DFT results

According to DFT-r2SCAN, a Ga atom (bonded to 4 O; 2.26 Å from the defect) at interstitial H (charge -1; as H on metal; nearest metals Ga at 1.6 Å, Ga at 2.3 Å, Ga at 2.5 Å, Ga at 2.7 Å and Ga at 3.0 Å) in a-In–Ga–Zn–O with cation ratio In:Ga:Zn = 2:3:1 (remark: such values missed their lab check; a learned potential made the glass; usually not the lowest form at this charge; the sign means little, as η is near 1) has a quadrupole coupling C_Q of ⁷¹Ga of -10.0 MHz and a field-gradient asymmetry η of 0.99.

According to r2SCAN on HSE06 geometries, antisite Si on the N sublattice paired with antisite Si on the N sublattice in beta-Si$_3$N$_4$ in P6$_3$/m, No. 176 (charge +1, spin 1/2, on the N site with 3 Si at a mean 1.73 Å and the N site with 3 Si at a mean 1.73 Å, about C3 symmetry, nucleus: N with 3 Si at 1.78 Å, 5.29 Å from the atom with the most spin) (remark: this charge is never the stable one; in a test radical the isotropic part was over 25% off the all-electron value) has an isotropic ¹⁴N hyperfine coupling a of 9.70 MHz and an axial ¹⁴N hyperfine coupling b (A∥ = a + 2b) of 3.57 MHz.

At the rev-vdW-DF2 level, antiparallel BL HfS$_2$ in the AbC AcB → AbC BaC sliding transition (at -2% biaxial strain, sites lettered from the bottom, anions in capitals) (remark: not checked against measurements; this method probably binds layers somewhat too strongly) shows an interlayer binding energy of 18.72 meV/Å², a sliding barrier of 11.22 meV per unit cell and a sliding barrier per area of 1.031 meV/Å².

At the transition-state theory on r2SCAN+rVV10 level, the reaction O-SiHMe2* + O3 → O-SiHMe(OOOMe)* (oxidant's insertion; following O-H* + SiH2Me2 → O-SiHMe2* + H2; the grafted Si is bonded to one O of the surface) on hydroxylated (101) surface of α-cristobalite SiO$_2$, 4.9 OH nm⁻², all single silanols (1.63 nm² cell) (remark: not checked against measurements; a lower path may exist; a spin crossing wasn't calculated; one determinant describes ozone poorly; other bonds change too) shows a log10 of the rate of crossing the barrier in s⁻¹ (from the gas at 1 Torr, per free site, 100 °C) of -4.9, a log10 of the rate of crossing the barrier in s⁻¹ (from the gas at 1 Torr, per free site, 200 °C) of -3.4, a log10 of the rate of crossing the barrier in s⁻¹ (from the gas at 1 Torr, per free site, 300 °C) of -2.5, a log10 of the rate of crossing the barrier in s⁻¹ (from the gas at 1 Torr, per free site, 400 °C) of -1.7, a log10 of the rate constant of crossing the barrier in s⁻¹ (from the adsorbed state, 100 °C) of 0.6 and a log10 of the rate constant of crossing the barrier in s⁻¹ (from the adsorbed state, 200 °C) of 2.9.

According to HSE06 on r2SCAN geometries, an W atom inserted into amorphous Si$_3$N$_4$ (charge +2, Fermi level at mid-gap, mean over cells' lowest sites) (remark: not checked against measurements; a learned potential made the glass; the guest binds to a flaw of the glass in some cells; the glass settled further in some cells) has a solution energy (against a free W atom) of -4.01 eV.

According to rev-vdW-DF2, an ordered monolayer of the phosphonic acid C4H11O3P (R-PO(OH)2 → RPO3H* + H*, R = butyl, H* on a surface anion) on clean monoclinic ZrO$_2$(001) (remark: not checked against measurements; the surface may rebuild to a lower form; a small difference, which magnifies errors; at one density or more, protons moved, so the layer isn't quite the equation's product; at one density or more, includes a rearrangement of the surface) has a reaction energy per added molecule (on going from 2.48 to 3.73 per nm², negative if favourable) of -2.8 eV.

At the DD-r2SCAN level, a Be dopant on an Al site paired with a Hf dopant on an Al site in AlN (in its lowest form at each charge) (remark: not checked against measurements) shows a lowest principal value of the elastic dipole (positive if it expands the crystal) (charge +1, Fermi level at the valence band top) of 5.5 eV, a middle principal value of the elastic dipole (positive if it expands the crystal) (charge +1, Fermi level at the valence band top) of 6.0 eV and a highest principal value of the elastic dipole (positive if it expands the crystal) (charge +1, Fermi level at the valence band top) of 13.6 eV.

At the r2SCAN+rVV10 level, the etch step CF4(g) → CF3 (on 1 Mg and 1 O) + F (on 1 Mg), with the surface's Mg-O parted (CF4 breaking its C-F bond) on bare MgO(100) slab (1.41 nm² cell) (remark: charges from the smooth valence density) shows a Bader charge of the reacting Mg atom at the transition state of 1.68 e, a Bader charge of the reacting O atom at the transition state of -1.36 e, a Bader charge of the reacting C atom at the transition state of 2.11 e and a Bader charge of the reacting F atom at the transition state of -0.61 e.

According to r2SCAN+rVV10 with PBEsol's Born charges and ε∞, rutile-phase TiO$_2$ containing 2 In in place of Ti and 1 vacant O site per 24 formula units (lowest arrangement found, stress-free, space group P1, the ideal rutile cell's axes a ≤ b, single domain at 0 K and fixed strain) (remark: this method missed its lab check; the rutile cell can't hold a distortion that may lower it; the cell is polar, so this may be a frozen ferroelectric's response; undoped rutile TiO2 comes out much too soft) has a mean static permittivity of 200, a static permittivity along a of 176, a static permittivity along b of 170 and a static permittivity along c of 253.

According to DFT-r2SCAN, B migration by the interstitial mechanism in zinc-blende AlAs in F-43m (path: the lowest for long-range travel, charge -1) (remark: a rival form or path lies close; not checked against measurements) has a migration volume (positive if pressure raises the barrier) of -6.6 Å³, a slope of the migration barrier with tensile biaxial strain in the (001) plane (minimum over orientations) of -29 meV/%, a slope of the migration barrier with tensile biaxial strain in the (001) plane (maximum over orientations) of 96 meV/%, a slope of the migration barrier with tensile strain under uniaxial stress along [110] (minimum over orientations) of -114 meV/% and a slope of the migration barrier with tensile strain under uniaxial stress along [110] (maximum over orientations) of 91 meV/%.

According to DD-PBE0 on HSE06 geometries, a C dopant on an Al site paired with a C dopant on an Al site in α-Al$_2$O$_3$ (charge +3, spin 1/2, about C1 symmetry) has a net spin on all the Al atoms of -0.02 electrons, a net spin on all the C atoms of 0.00 electrons and a net spin on all the O atoms of 1.02 electrons.

At the harmonic transition-state theory on r2SCAN+rVV10//rev-vdW-DF2 level, the reaction CH3OH* → CH2OH* + H* on Ru(0001) precovered with 11.8 F per nm² (1.02 nm² cell) (remark: the same calculation in rev-vdW-DF2 missed its lab check on clean surfaces' barriers; the barrier may be too high, as the path starts above the reactants' lowest state; any barrier to entering the layer is left out) shows a log10 of the reaction probability per collision from the gas (300 °C, if the layer doesn't block it) of -5.4.